Simulation summary

Q: What does rev-vdW-DF2 give for an ordered monolayer of the silanetriol C11H24O3Si (O-H* + R-Si(OH)3 → O-Si(OH)2R* + H2O, R = undec-10-enyl) on hydroxylated α-Al2O3(0001), with 15.3 bridging OH per nm² (3.41 molecules per nm², 2 per cell) (remark: not checked against measurements; the silanes aren't cross-linked)?
A: The grafting energy per molecule from the vapour onto the ungrafted surface (favourable when negative) is -1.16 eV and the area-normalized reaction energy with respect to the uncoated substrate and the vapor (negative values favorable) is -4.0 eV/nm².

Task: estimate the HSE06 on r2SCAN geometries result for a Zn atom (bonded to 4 O at 1.84 to 2.24 Å) in amorphous In-Ga-Zn oxide (In:Ga:Zn = 1:3:6) (defect-free, quenched sample 8) (remark: such values missed their lab check; a learned potential made the glass).
Answer: zinc-67 quadrupolar coupling C_Q -39.6 MHz

Q: What does HSE06 give for a Si vacancy containing 4 H atoms close to the interface between Si₄O₅N₂ and the underlying Si(001) (1.0 Å into the Si from interface 1) (remark: one site in one model; shallow levels aren't counted)?
A: The stable defect charge state q from VBM to CBM of Si is 0.00 e.

Q: What does HSE06 give for the vacancy–zinc complex (v_N–Zn_Ga) in GaN (charge +1, spin 1/2, about Cs symmetry, nucleus: Ga with 3 N at 1.89 Å, 3.51 Å from the atom with the most spin) (remark: this charge is never the stable one)?
A: The e²qQ/h for ⁶⁹Ga is 87.7 MHz, the η is 0.03, the spin-up minus spin-down electron count in the atom's Voronoi cell is 0.144 electrons, the net s-electron spin within the atom's projector augmented-wave sphere is 0.002 electrons, the spin-up minus spin-down p occupation in the atom's PAW sphere is 0.034 electrons and the d contribution to the site's PAW-sphere spin magnetisation is 0.007 electrons.

Task: estimate the r2SCAN+rVV10 result for a surface O atom (bonded to Si, and to Zr of the adsorbate; accepting an H bond from N; level with the adsorbate-free surface's top heavy atom) beside intact adsorbed ZrCl4 on (0001) surface of β-Si₃N₄ with OH and NH coverages of 6.0 and 6.0 nm⁻² (coverage 0.67 per nm²) (remark: the surface is metastable, as it has a lower form; a bond of the surface opens).
Answer: bond distance R(O–Si) 1.63 Å, bond length between surface O and adsorbate Zr 1.98 Å and length of the hydrogen bond accepted from nitrogen, measured between H and the acceptor 1.87 Å

Q: What does HSE06 give for the carbon–aluminum complex (C_B–Al_B) in h-BN (No. 194) (at the measured lattice, charge 0, C1 symmetry)?
A: The mean C–N distance (defect C to 2 N neighbours) is 1.386 Å.

Q: What does HSE06 give for C_Si near the 4H-SiC(1-100)/SiO₂ interface (0.3 Å into the amorphous SiO2 from interface 1, at a site bonded to 1 C + 3 O) (remark: one site in one model; includes a wider rearrangement of the stack; involves a charge that breaks a bond of the interface's own; this method missed its lab check)?
A: The effective electron correlation energy, U_eff, of the defect in charge state -1 is -2.13 eV.

Task: estimate the ωB97M-V//ωB97X-D3(BJ) result for RhF₆ + Zn(C₂H₅)₂ → Rh(C₂H₅)F₅ + Zn(C₂H₅)F (gas-phase ligand exchange) (remark: not checked against measurements).
Answer: transition-state enthalpy (298 K, quartet, step 2 of 2) relative to infinitely separated reactants -433.8 kJ mol⁻¹

Q: What does PBEsol give for an isolated aluminum adatom on the (110) surface of tungsten subjected to 3% tensile biaxial strain (remark: not checked against measurements)?
A: The Ed (hopping, easiest direction) is 0.578 eV.

Q: What does r2SCAN+rVV10 on rescaled rev-vdW-DF2 geometries give for inward diffusive transport of H at the mixed Al–Ru termination of RuAl(110) (1.3 H atoms/nm², from its most stable site up to 2.15 Å deep to that 2.15 to 4.3 Å deep) (remark: not checked against measurements; the slab may have a lower magnetic state)?
A: The Ea (overall, without ZPE) is 0.23 eV.

Q: What does r2SCAN give for an O atom (of a hydroxyl; neighbours In at 2.11 Å (which has 5 O), In at 2.46 Å (6 O), In at 2.51 Å (5 O); H at 0.977 Å; 0.98 Å from the defect) at interstitial H (charge -1; as a hydroxyl; nearest metals In at 2.6 Å, Ga at 2.8 Å, In at 2.9 Å, Ga at 3.0 Å and In at 3.1 Å) in amorphous mixed oxide of indium, gallium and zinc in the atomic proportions 2:3:1 (remark: such values missed their lab check; a learned potential made the glass; metals trap two of the electrons, and in HSE06 such forms are almost never as stable as charge +1; includes a lasting rearrangement of the glass; the sign means little, as η is near 1)?
A: The C_Q (e²qQ/h) of ¹⁷O is -5.16 MHz and the quadrupole asymmetry parameter η is 0.99.

Task: estimate the transition-state theory on r2SCAN+rVV10 result for the reaction GeH3Cl(g) → GeH3* + Cl* (dissociative adsorption) at two neighbouring rebonded atoms at a step's foot (bare Si and bare Si) on otherwise H-covered Si(001)-2×1 with rebonded SB steps (4.73 nm² cell) (remark: this method missed its lab check on barriers; a lower path may exist).
Answer: log10 of the reaction rate per free site in s⁻¹ from the gas at 1 Torr and 400 °C 3.6, log10 of the reaction rate per free site in s⁻¹ from the gas at 1 Torr and 600 °C 3.3, log10 of the reaction rate per free site in s⁻¹ from the gas at 1 Torr and 800 °C 3.2, log10 of the reaction rate per free site in s⁻¹ from the gas at 1 Torr and 1000 °C 3.1, log10(k/s⁻¹) from the adsorbed state at 400 °C 11.5 and log10(k/s⁻¹) from the adsorbed state at 600 °C 11.7